formula	symmetry	case	experiment	functional	remark	result
BRh2(010)	No. 62	7.5 Å thick film	-	r2SCAN+D3(BJ)	-	DOS near EF (about ±0.2 eV) 0.975 states/eV per atom
Cl2Fr4O	No. 139	-	-	r2SCAN+D4	-	effective mass of electrons 0.36 m_0
HfNbTa	No. 156	-	-	r2SCAN+SOC	-	DOS near EF (about ±0.4 eV) 1.234 states/eV per atom
Ag2CuNTe4	No. 113	-	-	HSE	-	DOS near EF (about ±0.4 eV) 0.216 states/eV per atom
Ba2CdF2Se2	No. 115	neutral barium self-interstitial (Ba_i), 28-atom supercell, referenced to the pure elements	-	PET-OMat-S (machine-learned potential)	-	ΔEf 0.15 eV
Al4As2CdSb2Se	No. 6	-	-	r²SCAN	doubtful: it includes the strain energy of another functional's geometry	formation enthalpy -0.48 eV per atom
AlCu3(0001)	No. 194	8.4 Å thick film	-	WC	-	calculated VBM–CBM gap 0.00 eV
ordered In0.5Ga0.5S	No. 12	-	-	r²SCAN	-	calculated VBM–CBM gap 1.57 eV
Ba2GeTe5	No. 8	neutral tellurium vacancy defect (Vac_Te) (site 3 of 4), 32-atom supercell, referenced to the pure elements	-	vdW-DF	doubtful: it includes the strain energy of another functional's geometry	ΔEf -0.15 eV
CuNbSe3	R-3	-	-	r²SCAN	-	V/N 20.8 Å³/atom
CdK2O7P2	No. 15	-	-	r²SCAN	-	calculated widest band gap in the vicinity of the Fermi level 4.738 eV; calculated highest occupied to lowest unoccupied eigenvalue gap 4.738 eV
GaNbO4	P2/c	(010) surface, 5.6 Å film	-	GW (G0W0 from PBEsol)	doubtful: the cells may differ in a second way, such as a distortion that only some of them made, so their differences needn't come from the stated change	calculated VBM–CBM gap 6.17 eV
CaIrGa3	I4mm	neutral Ca-on-Ga antisite (8-fold site), 25-atom cell	-	HSE12	-	DOS near EF (about ±0.4 eV) 0.367 states/eV per atom
RuYZn2(100)	No. 139	8.0 Å thick film	-	HSE	-	DOS near EF (about ±0.2 eV) 0.514 states/eV per atom
Co14IrNi	No. 123	neutral cobalt vacancy defect (Vac_Co) (site 1 of 5), 32-atom supercell, referenced to the pure elements	-	GGA-PBEsol	-	ΔEf 2.05 eV
Mg2PtSr(11-20)	No. 160	6.9 Å thick film	-	HSE	-	vacuum work function 2.84 eV
Al6CoGe2	No. 157	neutral germanium vacancy defect (Vac_Ge), 27-atom simulation cell	-	r2SCAN+SOC	-	DOS near EF (about ±0.4 eV) 0.305 states/eV per atom
Al2NiTi	-	slab model of the (001) surface, ~12 Å thick, indexed on the ordered crystal's axes, outermost Al replaced by Ge	-	DFT-LDA	-	DOS near EF (about ±0.2 eV) 0.788 states/eV per atom
AlMg2NaS2Se2	No. 42	-	-	GGA-PBEsol	-	calculated VBM–CBM gap 2.77 eV
GeO7SiY2	No. 78	-	-	GGA-PBEsol	-	B0 147 GPa
Hf3OZr	No. 1	neutral zirconium vacancy defect (Vac_Zr) (12-fold site), 30-atom supercell, referenced to the pure elements	-	GGA-PBEsol	-	ΔEf 3.11 eV
ordered HfPtS1.5Se2.5	No. 8	-	-	sX-LDA	doubtful	effective mass of electrons 0.41 m_0
Cs4TlCl5	I4	(110) surface, 15.1 Å film	-	GGA-PBEsol	-	γ_surf 0.16 J m-2
B-divanadium pentoxide	-	germanium at the vanadium position (Ge_V), 1 of 8 replaced	undoped V2O5 (orthorhombic, Pmmn): band gap 2.24 eV (semiconducting state, below transition temperature)	HSE	-	calculated widest band gap in the vicinity of the Fermi level 2.834 eV; calculated highest occupied to lowest unoccupied eigenvalue gap 0.000 eV